Simulation summary

When the reaction HfCl4 → HfCl3* + Cl* at a full inhibitor layer of phenylphosphonic acid (bound by PhPO3H2 + OH* → PC6H5O3* + H* + H2O; 3.3 per nm²), less one molecule per cell, on amorphous HfO2 with 6.7 OH per nm² (1.19 nm² cell) is calculated with rev-vdW-DF2//r²SCAN+rVV10 (remark: not checked against measurements; one patch of a glass that a learned potential made), the apparent barrier (transition state vs. separated reactants) is -0.43 eV, the activation barrier from the adsorbed state is 0.86 eV and the ΔE‡ shift of the TS level by the inhibitor (inhibited − uninhibited, best site on each) is 1.33 eV.